Crystal; Symmetry; Case; Theory; Remark; Result
GeCl4 adsorption complex on clean W(110); -; coverage 0.88 per nm², reacted: split into GeCl (on W) and 3 × Cl (on W), 3 Ge-Cl bonds opened; r2SCAN+rVV10; this method missed its lab check; reactive adsorption energy from the gas (negative if exothermic) -7.05 eV
monoclinic HfO2; -; Pd substituting for Hf, net spin 1 μB at charge -1 and 0 μB at charge -2, in a metastable form at charge -1; HSE06 + one-dimensional multiphonon theory; "the carrier changes its orbital on the way; the host also self-traps holes; from an extrapolated curve; other routes probably dominate; near or past the s-wave limit, so it only shows fast capture; depends on where the coupling is taken; such values missed their lab check badly, and real capture can be far faster"; "direct multiphonon capture cross-section at 300 K (hole capture at charge -2) 5e-15 cm²; direct multiphonon capture cross-section at 150 K (hole capture at charge -2) 3e-15 cm²; direct multiphonon capture cross-section at 450 K (hole capture at charge -2) 9e-15 cm²; direct multiphonon capture coefficient at 300 K (hole capture at charge -2) 3.3e-08 cm³/s; activation energy of the capture cross-section near 300 K (hole capture at charge -2) 0.03 eV"
first transition state in the aqueous cleavage of the Si-Si bond of SiH(SiH3)2-SiH3 (a cluster model of silicon) by water (helped by ethylenediamine); -; "3 further explicit waters, etchant at 1 mol/L, associative path; at this point: Si-O forms"; B3LYP-D4/C-PCM; -; "Si-Si distance (bond to the leaving group) 2.340 Å; magnitude of the imaginary frequency 95 cm-1; Si-O distance (forming bond) 2.186 Å; angle between the forming bond and the bond to the leaving group 84 degrees"
non-crystalline SiO2 with 4.1 surface OH groups per square nanometer; -; "reaction [C2H3O2]* + Ta(NMe2)5 → NMe2* + [C2H3O2]Ta(NMe2)4 (Ta(NMe2)5 = pentakis(dimethylamido)tantalum) at a full inhibitor layer of acetic acid (bound by AcOH + OH* → C2H3O2* + H2O; 3.4 per nm²), less one molecule per cell,, 1.45 nm² cell"; ωB97M-V//r2SCAN+rVV10; "not checked against measurements; one patch of a glass that a learned potential made; the slab has a lower form"; reaction energy (from the separated reactants to the adsorbed products) -0.95 eV
gas-phase dissociative ionization e⁻ + Ga(NEt2)2 → Ga(NEt2) + NEt2⁺ (rearranged) + 2 e⁻; -; -; ωB97M-V//ωB97X-D3(BJ); not checked against measurements; thermochemical threshold energy at 0 K 6.04 eV
rearranged form of hydroxylated hexagonal La2O3(0001), with OH, after replacing 7.5 OH per nm² by Br; -; reaction OH(surface) + HBr(g) → Br(surface) + H2O(g), 1.20 nm² cell; RPBE//r2SCAN+rVV10; "not checked against measurements; a rebuilt layer, which a real surface needn't reach"; "mean reaction energy (from zero up to this coverage) -0.96 eV; mean reaction energy (from 5.0 per nm² up to this coverage) -1.52 eV"
SrTiO3 (perovskite, 4 f.u. cell, 1 Zr in place of Ti); -; (001) film at -3% biaxial strain, space group P4, pseudocubic axes a ≤ b; DFT (PBEsol); "not checked against measurements; for one orientation of the dopants; the cell is polar, so this may be a frozen ferroelectric's response; omits the quantum motion that keeps real SrTiO3 non-polar; includes local shifts around the defects"; ionic polarization from formal charges 14.4 μC/cm²
zinc-blende InAs; F-43m; Ge on In's site, charge +1, no free-carrier scattering, 1e20 defects/cm³; PBEsol (partly with r2SCAN force constants) + T-matrix and Boltzmann transport; "the same calculation in r2SCAN missed its lab check on dopants that give free carriers; the defect's scattering is probably a little low; the host's gap nearly or wholly closes in this functional"; lattice thermal conductivity at 300 K (with only the defect's force-constant change) 17.2 W/(m K)
AlN(10-10) slab with each top Al terminated by a single NH2 and each top N by a single H; -; "Al atom (in AlBr2; bonded to 2 Br, and to 3 N of the surface) of the adsorbed product of the step N-H* + AlBr3 → N-AlBr2* + HBr, coverage 1.08 per nm²"; PBEsol ΔSCF on r2SCAN+rVV10 geometries; "not checked against measurements; the product may have lower forms"; core-level Al 2p3/2 binding-energy shift (relative to Al bonded to 3 Br in gaseous AlBr3) -3.67 eV
a-Si3N4 with 4.3×10¹⁴ cm⁻² NH2 and 4.3×10¹⁴ cm⁻² NH versus a-SiO2 with 4.1×10¹⁴ cm⁻² OH; -; "initial uptake of tricarbonyl(trimethylenemethane)ruthenium after the inhibitor butanal (100 Pa; a full layer wherever it stays), precursor at 10 Pa"; transition-state theory on r2SCAN+rVV10 (no better than guessing on published processes); "this method missed its lab check on sticking probabilities; first steps on ideal surfaces, not a film's selectivity; one patch of a glass that a learned potential made; the limits are for a further step that takes 1 s or no time; the reference surface relaxed to a lower form; the slab has a lower form; this approach missed its lab check on selectivity"; "lower limit of log10 of the uptake rate on Si3N4 over that on SiO2 (150 °C) -6.2; lower limit of log10 of the uptake rate on Si3N4 over that on SiO2 (250 °C) -6.6; lower limit of log10 of the uptake rate on Si3N4 over that on SiO2 (350 °C) -5.3; upper limit of log10 of the uptake rate on Si3N4 over that on SiO2 (150 °C) -2.2; upper limit of log10 of the uptake rate on Si3N4 over that on SiO2 (250 °C) 0.0; upper limit of log10 of the uptake rate on Si3N4 over that on SiO2 (350 °C) 2.2"
the aqueous cleavage of the B-N bond of B(OH)2-NHSiH3 (a cluster model of SiBN) by water (helped by H3PO4); -; 3 further explicit waters, etchant at 1 mol/L, associative path; ωB97M-V/SMD//B3LYP-D4; this method missed its lab check; "electronic energy of the reactant complex relative to the separated reactants -35.9 kJ/mol; electronic energy of the first transition state relative to the separated reactants (B-O forms) -6.8 kJ/mol; electronic energy of the first intermediate relative to the separated reactants (adduct) -41.7 kJ/mol; electronic energy of the second transition state relative to the separated reactants (H transfer) -39.9 kJ/mol; electronic energy of the second intermediate relative to the separated reactants (adduct) -48.8 kJ/mol; electronic energy of the third transition state relative to the separated reactants (B-N breaks) -30.6 kJ/mol"
amorphous In-Ga oxide (In:Ga = 1:2); -; Ga atom (bonded to 5 O at 1.87 to 1.96 Å), defect-free, quenched sample 2; HSE06 on r2SCAN geometries; "such values missed their lab check; a learned potential made the glass"; quadrupole coupling C_Q of ⁷¹Ga -11.3 MHz
Zn-doped stepped Mo(321) (one dopant atom on the Mo site 2.3 Å below the surface); -; -; rev-vdW-DF2; -; "height of Zn above the clean surface's top atoms -2.37 Å; displacement of Zn from the lattice site 0.05 Å; distance from Zn to the nearest Mo 2.72 Å; Bader charge of Zn -0.06 e; largest displacement of a host atom 0.21 Å"
conversion of NH3 and GeH2(SiH3)2 to GeH2(NH2)(SiH3) and SiH4 in an aqueous medium; -; undissociated molecules at 1 mol/L in pure water, no explicit solvent; r2SCAN-D4/SMD//B3LYP-D4; checked against only a few measurements; Gibbs energy of reaction at 25 °C 29.9 kJ/mol
beta-WB; -; r2SCAN structure, axes c < a < b; HSE06 + Boltzmann transport with a constant mean free path; the same calculation in r2SCAN missed its lab check; "apparent carrier density from the size of the mean Hall coefficient at 295 K 9.00 ×10²² cm⁻³; Hall mobility at 295 K per nm of mean free path 0.942 cm²/(V s)"
pair of bare W(110) and, as its reference, amorphous SiO2 with 4.1 OH/nm²; -; "initial uptake of tetrakis(dimethylamido)zirconium after the inhibitor acetic acid (100 Pa; a full layer wherever it stays), precursor at 10 Pa"; transition-state theory on optB88-vdW//r2SCAN+rVV10 (no better than guessing on published processes); "r2SCAN+rVV10 missed its lab check on sticking probabilities; first steps on ideal surfaces, not a film's selectivity; one patch of a glass that a learned potential made; the limits are for a further step that takes 1 s or no time; the slab has a lower form; this approach missed its lab check on selectivity; uptake on SiO2 is rough; uptake on W(110) is rough"; "lower limit of log10 of the uptake rate on W(110) over that on SiO2 (150 °C) -34.1; upper limit of log10 of the uptake rate on W(110) over that on SiO2 (150 °C) -26.3"
Mg in place of Ga with additional H near the interface of amorphous SiO2 atop amorphous InGaZnO4 in model 2; -; 3.9 Å into the amorphous InGaZnO4 from interface 1; DFT (r2SCAN); "one site in one model; this method missed its lab check"; "O-H bond length (charge state 0) 0.974 Å; harmonic O-H stretch wavenumber (charge state 0) 3603 cm-1; anharmonic O-H stretch wavenumber (charge state 0) 3410 cm-1; harmonic O-D stretch wavenumber (charge state 0) 2623 cm-1; anharmonic O-D stretch wavenumber (charge state 0) 2520 cm-1"
conversion of H2O and Si(OH)3(CH2Cl) to CH3Cl and Si(OH)4 in an aqueous medium; -; undissociated molecules at 1 mol/L in pure water, no explicit solvent; r2SCAN-D4/SMD//B3LYP-D4; checked against only a few measurements; Gibbs energy of reaction at 25 °C -115.6 kJ/mol
2H-MoS2; -; H at an interstitial site, 2H polytype, at the measured lattice, charge 0, Cs symmetry, local vibrational mode: the highest of 3, mainly a stretch of S-H; DFT (r2SCAN); -; "share of the mode's kinetic energy (on the defect's H) 0.97; share of the mode's kinetic energy (on an S 1.40 Å from the defect's H) 0.02; angle of the motion from the c axis (for the defect's H) 44 degrees"
SnO2; P42/mnm; shear displacement by [001] across the (010) plane, between atomic planes 0.92 Å apart; DFT (r2SCAN); -; slip vector length 3.201 Å
isolated neutral He–Sr atom pair; -; lowest electronic state found, relative to the separate atoms; scalar-relativistic CCSD(T); not checked against measurements; "interaction energy (1.3 Å apart) 9.074 eV; interaction energy (1.4 Å apart) 6.414 eV; interaction energy (1.5 Å apart) 4.541 eV; interaction energy (1.6 Å apart) 3.237 eV; interaction energy (1.8 Å apart) 1.718 eV; interaction energy (2 Å apart) 1.002 eV"
the gas-phase reaction MoH2Cp2 + SiH3OSiOSiH3 → MoH(SiH(OSiH3)2)Cp2; -; "second reactant: a molecular model of a twofold Si, which is a silylene; surface modeled: silica"; ωB97X-D3(BJ); -; "activation entropy at 298 K and 1 bar (from separated reactants, singlet path) -186.6 J/(mol K); zero-point contribution to the activation enthalpy (from separated reactants, singlet path) 1.3 kJ/mol"
isolated neutral Mo–Re atom pair; -; lowest electronic state found, head-on collision, by centre-of-mass energy; scalar-relativistic r2SCAN; "not checked against measurements; lacks spin-orbit coupling, which matters here"; "distance of closest approach (at 1 eV) 1.687 Å; distance of closest approach (at 3 eV) 1.635 Å; distance of closest approach (at 10 eV) 1.520 Å; distance of closest approach (at 30 eV) 1.364 Å; distance of closest approach (at 100 eV) 1.151 Å"
amorphous Al2O3/amorphous InGa3Zn2O8 heterostructure; -; "O atom (bonded to 2 Al at 1.78 to 1.89 Å and 1 Ga at 1.90 Å; 1.4 Å into the amorphous Al2O3 from the interface) in a stack"; hybrid DFT (HSE06); one small model of the interface; intrinsic-atomic-orbital (IAO) charge of O (ground state) -0.85 e
gaseous Fe(PF3)2; -; name: bis(trifluorophosphine)iron; ωB97M-V//ωB97X-D3(BJ); not checked against measurements; "vertical ionization energy 7.38 eV; adiabatic ionization energy 6.12 eV; vertical electron affinity 1.15 eV; adiabatic electron affinity 1.41 eV; anion vertical detachment energy 1.64 eV"
CH3CH2I(ads) on Co(0001); -; -; rev-vdW-DF2; -; "shortest bond from adsorbate I to surface Co 2.61 Å; C-H bond length within the adsorbate 1.10 Å; C-C bond length within the adsorbate 1.50 Å; C-I bond length within the adsorbate 2.27 Å"
a-SiCN:H with 21 at.% H (modeled as Si46N32C26H28); -; one Kr atom; PBE0-D3(BJ) on r2SCAN+rVV10 geometries; "not checked against measurements; the glass is a bond-switching model; in some cells counted from a lower form of the glass"; solution energy at the lowest site (from the free gas, negative if bound, median over 5 cells) -0.30 eV
clean Ru(0001); -; "reaction Ti(NMe2)4 → C8H23N4Ti* + H* (by C-H scission; Ti(NMe2)4 = tetrakis(dimethylamido)titanium) at a full inhibitor layer of bis(dimethylamino)dimethylsilane (bound by SiMe2(NMe2)2 → SiC6H17N2* + ½ H2; 1.9 per nm²), 1.57 nm² cell, gas at 10 Pa"; transition-state theory on optB88-vdW//r2SCAN+rVV10; "not checked against measurements; assumes that the H is carried off; the inhibitors move aside, over an unknown barrier; with estimated vibrations"; "log10 of the net rate per site in s⁻¹, ignoring competing reactions (150 °C) -11.6; log10 of the net rate per site in s⁻¹, ignoring competing reactions (250 °C) -10.7; log10 of the net rate per site in s⁻¹, ignoring competing reactions (350 °C) -10.1"
ZnGaInO4; P2/m; vacancy–Si defect pair (V_In–Si_Ga), Ga and Zn ordered in rows, charge -1, spin 1/2, on the In site with 6 O at a mean 2.19 Å, about C1 symmetry; DD-PBE0 on HSE06 geometries; -; "net spin on all the Ga atoms 0.00 electrons; net spin on all the In atoms -0.01 electrons; net spin on all the O atoms 1.01 electrons; net spin on all the Si atoms 0.00 electrons; net spin on all the Zn atoms 0.01 electrons"
reaction Al(EtCp)I* → Al(EtCp)* + I* on Al/Ni-terminated NiAl(110); -; -; optB88-vdW//rev-vdW-DF2; "the same calculation in rev-vdW-DF2 missed its lab check; no saddle was found on the path"; energy of the proposed path's top above the adsorbed reactant 0.00 eV
exchange reaction PtCl2(CO)2(g) + SiH(CH3)3(g) → PtHCl(CO)2(g) + SiCl(CH3)3(g); -; -; ωB97M-V//ωB97X-D3(BJ); "not checked against measurements; a far lower saddle may exist"; activation enthalpy at 298 K (from separated reactants, singlet path) 82.0 kJ/mol
CH3Cl(ads) → CH3(ads) + Cl(ads) on NiSi(111) with mixed Ni/Si termination; -; -; rev-vdW-DF2; not checked against measurements; reaction energy (each species adsorbed separately) -2.48 eV